DFT results

Compound & Case & Functional & Remark & Result \\
\hline
CuInP2S6-type monolayer of CuLaP2S6 & in a form with the mobile ion in the middle plane, moved towards the phosphorus, on the polar form's lattice & r2SCAN+rVV10 & not checked against measurements & relative energy with respect to the polar structure 228.52 meV per 10-atom cell \\
CuInP2S6-type monolayer of CuAlP2Se6 & lowest form kept from a search in a 1×2 cell, on the polar form's lattice, space group P21 & r2SCAN+rVV10 & not checked against measurements; only roughly relaxed, and may have returned to the polar or another known form & relative energy with respect to the polar structure -76 meV per 10-atom cell; magnitude of the dipole potential step across it 0.00 V; thickness between the outermost atomic planes 3.62 Å \\